Calculated properties

formula  symmetry  system  theory  remark  result
Hg2Sn4SeS2Te3  Pm, No. 6  -  PBE0-1/3  doubtful: it includes the strain energy of another functional's geometry  mixing energy relative to Sn4Hg2S3Te3 and Sn4Hg2Se3Te3 in the Pm structure 3.213 meV per atom
Cr3W(110)  Fm-3m, No. 225  thickness t = 8.2 Å  HSE06  -  N(E) within ~0.2 eV of E_F 0.644 states/eV per atom
AuCo2Hf5  I4/mcm, No. 140  Cu dopant on an Au site, 1-in-4 replacement  r2SCAN  -  N(E) within ~0.4 eV of E_F 0.847 states/eV per atom
Mo2SSe2Te  R3m, No. 160  neutral missing Te atom, relative to the pure elements, supercell of 24 atoms  LDA  doubtful: it includes the strain energy of another functional's geometry  formation energy 2.32 eV
NiAs-type SnIr  P63/mmc, No. 194  Bi dopant on an Ir site, 16.7% Bi doping  HSE06  -  N(E) within ~0.4 eV of E_F 0.368 states/eV per atom
Ta3W4Mo  P4/mmm  Bi substituting for Ta (site 2 of 2), 1 in 12  optB86b-vdW  doubtful: it includes the strain energy of another functional's geometry  substitution energy E_sub 3.65 eV
Mo2Ti4Si5  C2/c, No. 15  As dopant on a Si site (next to 4 Mo, 2 Si and 4 Ti), 1-in-20 replacement  r2SCAN  -  a-axis length 9.219 Å; unit-cell edge length b 16.48 Å; lattice parameter c 5.030 Å; average bond length at the dopant site (10 nearest neighbors) 2.688 Å; per-atom volume change ΔV/V_0 0.380 %
Zn3SSe2  I-4m2  (100) surface, 3.9 Å film  HSE06  -  mean nearest-neighbor separation 2.324 Å; geometric slab thickness excluding atomic radii 3.246 Å; shortest interatomic distance 2.251 Å
Ag4CaSrGe2S8  P222, No. 16  -  HSE06  -  calculated density 4.448 g cm⁻³; mean nearest-neighbor separation 2.389 Å; a-axis length 6.820 Å; unit-cell edge length b 7.068 Å; lattice parameter c 7.441 Å; average nearest-neighbor distance around Sr (CN = 8) 3.238 Å
GeSiC3  Cm, No. 8  P dopant on a C site (site 6 of 6), 1-in-18 replacement  HSE06  -  substitution energy E_sub -0.60 eV
NiCo4Fe(11-20)  P3m1, No. 156  thickness t = 7.4 Å  HSE06  doubtful: the cells may differ in a second way, such as a distortion that only some of them made, so their differences needn't come from the stated change  net spin moment 1.99 Bohr magnetons per atom
InGa5P4As2  C222  neutral Ga vacancy (site 2 of 3), 24-atom cell, from the pure elements  PET-MAD-S 1.6 (machine-learned potential)  -  formation energy 4.00 eV
SnGeSi4N8  I-4  neutral Sn vacancy, 56-atom cell  HSE06  -  calculated largest energy gap near the Fermi level 1.886 eV; calculated electronic gap between occupied and empty levels 1.886 eV; total magnetization of the cell 4 μ_B
IrCs3F6  C2/m, No. 12  -  optB88-vdW  -  CBM effective mass 0.47 m0
Ru3NbGe2  P4/mmm, No. 123  -  vdW-DF-cx  -  N(E) within ~0.2 eV of E_F 0.568 states/eV per atom
Pt6Co5Mo(001)  Immm, No. 71  thickness t = 5.7 Å  r2SCAN  doubtful  net spin moment 0.85 Bohr magnetons per atom
Mo2W2Si6GeC9  R3m, No. 160  intermediate defect pair  PBEsol  doubtful: the reference from which the result counts may be unsound  pairwise interaction energy ΔE_int (positive = repulsive) -2.425 eV
AlGa7N6P2  P3m1, No. 156  neutral missing P atom (next to 4 Ga), relative to the pure elements, supercell of 48 atoms  SG4  doubtful: it includes the strain energy of another functional's geometry  formation energy -0.45 eV
ZnHf2C  P63/mmc, No. 194  Si dopant on a C site, 1-in-8 replacement  r2SCAN  -  N(E) within ~0.4 eV of E_F 0.539 states/eV per atom
thallium periodate(001)  I41/a, No. 88  thickness t = 12.6 Å  OFR2  -  EA 4.79 eV
Al3InP3As  Pmm2, No. 25  neutral antisite P on the As sublattice, periodic cell with 64 atoms  r2SCAN  -  average outward movement of the atoms coordinating the defect site -0.059 Å; maximum change in position of a host atom 0.060 Å
La3CuN3  P4/mmm  neutral N vacancy (next to 1 Cu), 28-atom cell  HISS  -  N(E) within ~0.4 eV of E_F 0.234 states/eV per atom
WMo4S5Se5  Cm  sheet, 1 layer  EV93  doubtful  ionization energy 5.22 eV
Ga3Nb4Ta  C2/c, No. 15  neutral missing Ta atom, periodic cell with 32 atoms  PBEsol  -  N(E) within ~0.4 eV of E_F 0.699 states/eV per atom
copper diphosphide  P21/c, No. 14  neutral interstitial H atom, 24-atom host supercell, Cu-rich regime  rev-vdW-DF2  doubtful: it includes the strain energy of another functional's geometry  formation energy 1.42 eV
CrAsSe(001)  P213, No. 198  thickness t = 9.0 Å  HSE06  -  largest local spin magnetic moment μ_spin 3.196 μ_B
PdCoAs6  C2/m, No. 12  -  r2SCAN  -  a-axis length 11.86 Å; unit-cell edge length b 8.417 Å; lattice parameter c 8.452 Å
AlGaSc2N4  C2/m, No. 12  neutral missing Ga atom, periodic cell with 32 atoms  HSE06  -  calculated largest energy gap near the Fermi level 2.437 eV; calculated electronic gap between occupied and empty levels 0.000 eV
Al3Co2Ti  P4/mmm, No. 123  neutral missing Co atom, periodic cell with 24 atoms  HSEsol  -  N(E) within ~0.4 eV of E_F 0.353 states/eV per atom
Cr2W(001)  I4/mmm, No. 139  thickness t = 13.2 Å  SCAN+rVV10  doubtful: it includes the strain energy of another functional's geometry  γ_surf 3.14 J m⁻²
sodium hexafluorotitanate  P-31m, No. 162  neutral antisite Ti on the Na sublattice, periodic cell with 27 atoms  rMS-RPBEl  -  total magnetization of the cell 3 μ_B; largest local spin magnetic moment μ_spin 1.055 μ_B
Hf2GeAs3  P-4m2, No. 115  neutral missing Ge atom, periodic cell with 24 atoms  optB86b-vdW  -  N(E) within ~0.4 eV of E_F 0.317 states/eV per atom